Simulation summary

Within r2SCAN meta-GGA, CsNa2CuO2 in I4/mmm is found to have a calculated rate of change of the minimum vertical gap with the natural logarithm of volume of -0.20 eV and a bulk modulus under hydrostatic loading of 41.6 GPa.

MnGa4O8 in C2/m was studied in r2SCAN+U, where its calculated rate of change of the minimum vertical gap with the natural logarithm of volume equals -3.55 eV, its log-log slope of magnetic moment versus volume equals 0.32 and its bulk modulus under hydrostatic loading equals 156 GPa.

Within r2SCAN meta-GGA, CdCN2 in R-3m is found to have a calculated rate of change of the minimum vertical gap with the natural logarithm of volume of -3.36 eV and a bulk modulus under hydrostatic loading of 91.0 GPa.

Within r2SCAN meta-GGA, three-layer Aurivillius La2Bi2Ti3O12 is found to have a calculated rate of change of the minimum vertical gap with the natural logarithm of volume of 0.74 eV and a bulk modulus under hydrostatic loading of 140 GPa.

Within r2SCAN meta-GGA, La2MgNbO6 in P21/c is found to have a calculated rate of change of the minimum vertical gap with the natural logarithm of volume of 0.19 eV, a log-log slope of magnetic moment versus volume of 0.11 and a bulk modulus under hydrostatic loading of 154 GPa.

AgBiSe2 in Fdd2 was studied in r2SCAN+rVV10, where its calculated rate of change of the minimum vertical gap with the natural logarithm of volume equals 5.33 eV and its bulk modulus under hydrostatic loading equals 45.4 GPa.

Within r2SCAN+U, yavapaiite (KFe(SO4)2) is found to have a calculated rate of change of the minimum vertical gap with the natural logarithm of volume of -1.03 eV, a log-log slope of magnetic moment versus volume of 0.00 and a bulk modulus under hydrostatic loading of 31.1 GPa.

ZnZrNb2O8 in P2 was studied in r2SCAN meta-GGA, where its calculated rate of change of the minimum vertical gap with the natural logarithm of volume equals -0.56 eV and its bulk modulus under hydrostatic loading equals 161 GPa.

Within r2SCAN meta-GGA, Hf(AsO4)F in C2/m is found to have a calculated rate of change of the minimum vertical gap with the natural logarithm of volume of -7.38 eV and a bulk modulus under hydrostatic loading of 125 GPa.

Within r2SCAN+rVV10, C2H10GaN in C2/c is found to have a calculated rate of change of the minimum vertical gap with the natural logarithm of volume of 0.78 eV and a bulk modulus under hydrostatic loading of 8.3 GPa.

Ba2Ni3F10 in C2/m was studied in r2SCAN+U, where its calculated rate of change of the minimum vertical gap with the natural logarithm of volume equals -0.97 eV, its log-log slope of magnetic moment versus volume equals 0.02 and its bulk modulus under hydrostatic loading equals 79.7 GPa.

Within r2SCAN+U, Sr2Fe(PO4)3 in C2/c is found to have a calculated rate of change of the minimum vertical gap with the natural logarithm of volume of -4.25 eV, a log-log slope of magnetic moment versus volume of -0.01 and a bulk modulus under hydrostatic loading of 61.7 GPa.